DFT results

Within PET-OMat-S (machine-learned potential), LaAu2CdGa2 (space group P-3m1, no. 164) (remark: without LO-TO splitting) is found to have a highest zone-center phonon of 171 cm⁻¹.
HfNi4Au (space group F-43m, no. 216) was studied in PBEsol (remark: without LO-TO splitting), where its highest zone-center phonon equals 384 cm⁻¹.